Simulation summary

rMS-RPBEl predicts that triclinic Ag3Hg2In3Te6Se2 [P1] (remark: doubtful: it includes the strain energy of another functional's geometry) has a formation energy referenced to the P-4 phases of Ag3Hg2In3Te8 and Ag3Hg2In3Se8 of 7.996 meV/atom.